DFT results

compound & system & functional & remark & result \\
\hline
amorphous InGaZnO_x (In/Ga/Zn molar ratio 1/4/1) & O atom (bonded to 2 In and 2 Ga at 1.89 to 2.47 Å), defect-free, melt-quenched sample 4 & r2SCAN with semicore states & such values missed their lab check; a learned potential made the glass & ¹⁷O NMR quadrupolar coupling parameter C_Q 1.79 MHz \\
amorphous In-Ga oxide (In:Ga = 1:5) & O atom (bonded to 3 Ga; 3.39 Å from the defect) at interstitial H (charge -1; as a hydroxyl; nearest metals Ga at 2.2 Å, Ga at 2.4 Å, In at 2.7 Å, In at 3.0 Å and Ga at 3.2 Å) & r²SCAN & such values missed their lab check; a learned potential made the glass; metals trap two of the electrons, and in HSE06 such forms are almost never as stable as charge +1; includes a lasting rearrangement of the glass & ¹⁷O NMR quadrupolar coupling parameter C_Q 5.37 MHz; η$_{Q}$ 0.22 \\
amorphous In-Zn-O with In:Zn = 1:2 & O atom (bonded to 1 In and 3 Zn; 2.89 Å from the defect) at an O vacancy holding one H (charge +1; as H on metal; the missing O was bonded to 4 Zn; nearest metals Zn at 1.9 Å, Zn at 1.9 Å, Zn at 2.0 Å, Zn at 2.5 Å and Zn at 3.5 Å) & r²SCAN & such values missed their lab check; a learned potential made the glass & ¹⁷O NMR quadrupolar coupling parameter C_Q 2.01 MHz; η$_{Q}$ 0.32 \\
amorphous Ga-Zn-O with Ga:Zn = 5:1 & O atom (bonded to 3 Ga at 1.80 to 2.13 Å), defect-free, melt-quenched sample 8 & LAK on r2SCAN geometries & such values missed their lab check; a learned potential made the glass & ¹⁷O NMR quadrupolar coupling parameter C_Q 5.00 MHz \\
amorphous Ga-Zn-O with Ga:Zn = 1:5 & O atom (bonded to 4 Zn at 1.95 to 2.08 Å), defect-free, melt-quenched sample 3 & LAK on r2SCAN geometries & such values missed their lab check; a learned potential made the glass & ¹⁷O NMR quadrupolar coupling parameter C_Q 1.63 MHz \\
amorphous InGaZnO_x (In/Ga/Zn molar ratio 1/2/1) & O atom (bonded to 2 In and 2 Ga; 2.37 Å from the defect) at an O vacancy with two H 2.2 and 4.7 Å away (charge +2; as one H on metal and a hydroxyl; the missing O was bonded to 2 In, 1 Ga and 1 Zn; the metals nearest to the vacant site are Zn at 2.0 Å, Ga at 2.1 Å, In at 2.5 Å, In at 2.9 Å and Ga at 3.2 Å) & r²SCAN & such values missed their lab check; a learned potential made the glass & ¹⁷O NMR quadrupolar coupling parameter C_Q -3.49 MHz; η$_{Q}$ 0.70 \\
amorphous In-Ga oxide (In:Ga = 3:1) & O atom (bonded to 4 In at 2.15 to 2.44 Å), defect-free, quenched sample 8 & LAK on r2SCAN geometries & such values missed their lab check; a learned potential made the glass; the sign means little, as η is near 1 & ¹⁷O NMR quadrupolar coupling parameter C_Q 2.43 MHz \\
amorphous InGaZnO_x (In/Ga/Zn molar ratio 3/2/1) & O atom (bonded to 4 In and 1 Zn at 2.20 to 2.40 Å), defect-free, melt-quenched sample 3 & LAK on r2SCAN geometries & such values missed their lab check; a learned potential made the glass & ¹⁷O NMR quadrupolar coupling parameter C_Q -1.69 MHz \\
amorphous In-Ga-Zn oxide (In:Ga:Zn = 1:1:2) & O atom (bonded to 2 Ga and 1 Zn at 1.83 to 1.94 Å), defect-free, quenched sample 8 & LAK on r2SCAN geometries & such values missed their lab check; a learned potential made the glass & ¹⁷O NMR quadrupolar coupling parameter C_Q 5.39 MHz \\
amorphous InGaZnO_x (In/Ga/Zn molar ratio 10/1/1) & O atom (bonded to 3 In; 2.11 Å from the defect) at an O vacancy (charge +2; the missing O was bonded to 2 In and 1 Zn; nearest metals Zn at 1.7 Å, In at 2.5 Å, In at 2.6 Å, In at 3.4 Å and In at 3.5 Å) & LAK on r2SCAN geometries & such values missed their lab check; a learned potential made the glass & ¹⁷O NMR quadrupolar coupling parameter C_Q -3.04 MHz \\
amorphous InGaZnO_x (In/Ga/Zn molar ratio 4/1/1) & O atom (bonded to 2 In, 1 Ga and 1 Zn; 2.99 Å from the defect) at an O vacancy holding one H (charge -1; as H on metal; the missing O was bonded to 1 In and 2 Ga; nearest metals Ga at 1.6 Å, In at 1.7 Å, Ga at 2.1 Å, In at 3.5 Å and In at 3.6 Å) & LAK on r2SCAN geometries & such values missed their lab check; a learned potential made the glass; it may ionize in a larger cell; metals trap two of the electrons, and in HSE06 such forms are almost never as stable as charge +1 & ¹⁷O NMR quadrupolar coupling parameter C_Q 2.48 MHz \\
amorphous Ga-Zn-O with Ga:Zn = 1:1 & O atom (bonded to 2 Ga and 1 Zn at 1.84 to 1.96 Å), defect-free, melt-quenched sample 5 & r2SCAN with semicore states & such values missed their lab check; a learned potential made the glass & ¹⁷O NMR quadrupolar coupling parameter C_Q 4.35 MHz \\
amorphous In-Ga-Zn oxide (In:Ga:Zn = 2:1:2) & O atom (bonded to 2 In and 1 Ga; 3.93 Å from the defect) at interstitial H (charge +1; as a hydroxyl; nearest metals In at 2.6 Å, Zn at 2.7 Å, In at 2.7 Å, Ga at 2.7 Å and In at 3.0 Å) & LAK on r2SCAN geometries & such values missed their lab check; a learned potential made the glass & ¹⁷O NMR quadrupolar coupling parameter C_Q 5.09 MHz \\
amorphous Ga-Zn oxide (Ga:Zn = 2:1) & O atom (neighbours Ga at 1.82 Å (which has 4 O), Zn at 1.92 Å (4 O), Zn at 1.94 Å (5 O); 2.74 Å from the defect) at interstitial H (charge -1; as H on metal; nearest metals Ga at 1.6 Å, Ga at 2.7 Å, Zn at 2.8 Å, Zn at 3.0 Å and Ga at 3.0 Å) & LAK on r2SCAN geometries & such values missed their lab check; a learned potential made the glass; usually not the lowest form at this charge; includes a lasting rearrangement of the glass & ¹⁷O NMR quadrupolar coupling parameter C_Q 3.66 MHz; η$_{Q}$ 0.60 \\
amorphous In-Zn-O with In:Zn = 1:3 & O atom (bonded to 4 Zn; 2.91 Å from the defect) at interstitial H (charge -1; as a hydroxyl; nearest metals Zn at 2.5 Å, In at 2.5 Å, Zn at 2.6 Å, In at 2.7 Å and Zn at 2.7 Å) & r²SCAN & such values missed their lab check; a learned potential made the glass; it may ionize in a larger cell; metals trap two of the electrons, and in HSE06 such forms are almost never as stable as charge +1 & ¹⁷O NMR quadrupolar coupling parameter C_Q 2.74 MHz; η$_{Q}$ 0.16 \\
amorphous In-Zn oxide (In:Zn = 1:1) & O atom (bonded to 1 In and 2 Zn; to 2 In and 2 Zn without the defect; 2.78 Å from the defect) at interstitial H (charge -1; as a hydroxyl; nearest metals Zn at 2.5 Å, Zn at 2.5 Å, In at 2.6 Å, In at 2.9 Å and In at 3.1 Å) & HSE06 on r2SCAN geometries & such values missed their lab check; a learned potential made the glass; it may ionize in a larger cell; metals trap two of the electrons, and in HSE06 such forms are almost never as stable as charge +1; includes a lasting rearrangement of the glass & ¹⁷O NMR quadrupolar coupling parameter C_Q 3.92 MHz \\